Simulation summary

1. CaNiIn2 [Cmcm], (001) surface, 3.8 Å film: PBEsol+DMFT calculated band gap E_g 0.00 eV
2. V2Au [Fmmm]: DFT (PBEsol) volume 14.3 Å³ per atom